* Ir(CH2CHCH2)3* → Ir(CH2CHCH2)2* + CH2CHCH2* on NH-precovered Ir(111) (3.7 NH/nm²), surface cell area 1.61 nm²: harmonic transition-state theory on RPBE//rev-vdW-DF2 (remark: counts from the reactant's rearranged layer; the top may be too high, as its layer is in a higher form than the reactant's; the search may have missed a lower arrangement of the layer; any barrier to entering the layer is left out; DFT didn't follow the whole path; the saddle is mainly another motion than the bond's breaking; may be too fast, as any rise to the separated fragments isn't counted) base-10 logarithm of the reaction probability per incident gas molecule at 300 °C, if not blocked by the layer -20.6
* decomposition of surface-bound MoCl4 to surface-bound MoCl3 and Cl on Mo(110) with 10.7 coadsorbed CO per nm², surface cell area 1.12 nm²: harmonic transition-state theory on RPBE//rev-vdW-DF2 (remark: the saddle has no imaginary mode on a rigid slab; may be too fast, as any rise to the separated fragments isn't counted) base-10 logarithm of the reaction probability per incident gas molecule at 300 °C, if not blocked by the layer -35.1
* HCOOH(ad) → CHOH(ad) + O(ad) on Cp/Rh(111) (Cp precoverage 1.9 × 10¹⁴ cm⁻²), surface cell area 1.57 nm²: harmonic transition-state theory on rev-vdW-DF2 (remark: this method missed its lab check on clean surfaces' barriers; any barrier to entering the layer is left out) base-10 logarithm of the reaction probability per incident gas molecule at 300 °C, if not blocked by the layer -6.4
* the reaction CH3OH* → CH2OH* + H* on Ru(10-15) precovered with 8.9 CO per nm², 1.35 nm² cell: harmonic transition-state theory on optB88-vdW//rev-vdW-DF2 (remark: the same calculation in rev-vdW-DF2 missed its lab check on clean surfaces' barriers; the barrier may be too high, as the path starts above the reactants' lowest state; the layer rearranges into a higher form than its reference, and a lower one may exist; the search may have missed a lower arrangement of the layer; any barrier to entering the layer is left out) base-10 logarithm of the reaction probability per incident gas molecule at 300 °C, if not blocked by the layer -3.8